1. a free-standing (101) film of 10 cation layers cut from tetragonal (P42/nmc) HfO2, indexed on a 3.6 × 3.6 × 5.2 Å cell, bare: one-shot HSE06 on r²SCAN+rVV10 orbitals and geometries (remark: not checked against measurements; the k-mesh can miss a band edge) bulk-referenced electron affinity (average of the two surfaces) 1.98 eV
2. a free-standing (111) film of 5 cation layers cut from polar orthorhombic (Pca21) ZrO2, polar axis c, with 3 H2O taken up on each face per 46 Å² cell: r²SCAN+rVV10 (remark: not checked against measurements; sensitive to the arrangement of H; the k-mesh can miss a band edge) electron affinity E_vac − E_C (bulk E_C, surface with positive bound polarization charge) 1.35 eV, E_vac − E_CBM(bulk) at the negative polar face 3.08 eV
3. free-standing (010) slab of monoclinic (P21/c) Hf0.5Zr0.5O2 with 6 cation layers, 27 Å² in-plane cell with alternate Hf and Zr layers, 2 O removed and 2 NH substituted at each of the two surfaces: r²SCAN+rVV10 (remark: not checked against measurements; sensitive to the arrangement of H; the k-mesh can miss a band edge) bulk-referenced electron affinity (average of the two surfaces) 1.57 eV